Simulation summary

compound  symmetry  system  functional  surface energy σ [J m-2]
chalcopyrite silver aluminum diselenide  -  (101) surface plane  r²SCAN+rVV10  0.5
Ga3S  R-3m  (01-12) surface  r²SCAN+rVV10  0.3
FeB-type titanium monosilicide  -  (211) surface plane  r2SCAN  1.9
BaSb₂O(BO₃)₂  Cmcm  (001) surface plane  r2SCAN  0.0